First-principles data

Calculations on Ir1 Pt1 W2 (space group Cmmm) with DFT (PBEsol) yield a lowest optical phonon at the zone centre (negative if imaginary) of 82.76 cm⁻¹, an electron-phonon coupling constant λ of 0.502 and an electrons' mean free path at 300 K of 8.251 nm.